DFT results

DFT (r2SCAN) gives IrFe2Si (space group P4mm) an average partial charge on iron by Bader partitioning of 0.20 e, an average partial charge on iridium by Bader partitioning of -1.19 e and an average partial charge on silicon by Bader partitioning of 0.78 e. DFT (r2SCAN) predicts that Ga2Pt2Ba (space group P4/nmm) has a colour parameter L* of 82, a color coordinate a* of 1, a CIELAB b* (+ yellow, − blue) of 14 and a CIELAB chroma C* of 14. DFT (r2SCAN) predicts that Cu3Sr2Si2 (space group C2/m) has a ⟨V_Bader⟩(Sr) of 19.9 Å3, a ⟨V_Bader⟩(Cu) of 18.1 Å3 and a ⟨V_Bader⟩(Si) of 21.3 Å3. DFT (r2SCAN) predicts that InNi2CoC (space group P4/mmm) has an electric field gradient V_zz at Co of 0.27 ×10²¹ V/m², an asymmetry parameter of the electric field gradient at Co of 0.00, an absolute value of the nuclear quadrupole coupling constant of cobalt of 2.78 MHz, a highest-frequency Co NQR line of 0.595 MHz, an electric field gradient V_zz at Ni of -2.12 ×10²¹ V/m² and an asymmetry parameter of the electric field gradient at Ni of 0.22. r²SCAN+rVV10 gives Al2NaCsI8 (space group P-3) an electric field gradient V_zz at Cs of 0.41 ×10²¹ V/m², an asymmetry parameter of the electric field gradient at Cs of 0.00, an absolute value of the nuclear quadrupole coupling constant of cesium of 0.034 MHz, a highest-frequency Cs NQR line of 0.007 MHz, an electric field gradient V_zz at Na of -0.071 ×10²¹ V/m² and an asymmetry parameter of the electric field gradient at Na of 0.00. DFT (r2SCAN) predicts that ScZr4Rh (space group C2/m) has a number of 3d electrons per scandium atom in filled states of 1.7, a band center ε_3d − E_F of occupied Sc states of -1.43 eV, a number of 4d electrons per zirconium atom in filled states of 3.1, a band center ε_4d − E_F of occupied Zr states of -1.66 eV, a number of 4d electrons per rhodium atom in filled states of 8.3 and a band center ε_4d − E_F of occupied Rh states of -3.14 eV. DFT (r2SCAN) predicts that Al3Mo (space group Immm) has a net magnetization of 0.00 Bohr magnetons per atom. DFT (r2SCAN) gives Zn12Tm (space group I4/mmm) a colour parameter L* of 85, a color coordinate a* of -2, a CIELAB b* (+ yellow, − blue) of -5 and a CIELAB chroma C* of 5.